When the acid dissociation [VO2Cl(OH)]⁻ ⇌ [VO3Cl]²⁻ + H⁺ in aqueous solution is calculated with r²SCAN-D4/SMD//B3LYP-D4 with no outer waters and a literature proton hydration energy (remark: the same calculation in ωB97M-V/SMD missed its lab check; the method's mean absolute error on like measurements is 4.0 log units), the pK_a at 25 °C is 12.1.
When the gas-phase ion-pair formation e⁻ + Cu(CO)3 → Cu(CO)2⁻ + CO⁺ + e⁻ is calculated with ωB97M-V//ωB97X-D3(BJ) (remark: not checked against measurements), the thermochemical threshold at 0 K is 14.38 eV.
When a C atom (bonded to 3 H and C) of intact adsorbed HexSH on Mo(110) surface with a 1/2 ML (2×1) oxygen overlayer in threefold sites (surface coverage 0.89 nm⁻²) is calculated with r²SCAN on r²SCAN+rVV10 geometries (remark: at best metastable, as a reacted form is lower; the hole is probably overscreened in this small cell), the atoms-in-molecules (AIM) charge on C with the core vacancy present and its charge counted is -1.12 e and the change in adsorbate Bader electron population from the ground state to the core-hole state (overestimates electron transfer) is 0.27.
We ran r²SCAN+rVV10 on the band of the symmetric N-H stretch of NH2 bonded to Si (3 modes per cell) on a-Si3N4 with 4.3 NH2 sites/nm² and 4.3 NH sites/nm² (lateral cell size 1.2 nm²) (remark: not checked against measurements; one small patch, and a learned potential made the glass) and found that its integrated IR absorption intensity per cell, polarised along the surface normal is 7.4 km/mol.